Simulation summary

With DFT (r2SCAN), we obtain for Rh$_2$Mn$_2$ZrHfGe$_2$ (P$\bar{4}$m2) a ΔE$_{mix}$ vs. F$\bar{4}$3m ZrMnRhGe and F$\bar{4}$3m HfMnRhGe of -0.329 meV atom⁻¹. With hybrid DFT (HSE06), we obtain for Hf3ZrMn4Rh4Ge4 (P-43m) a ΔE$_{mix}$ vs. F$\bar{4}$3m ZrMnRhGe and F$\bar{4}$3m HfMnRhGe of -0.308 meV atom⁻¹.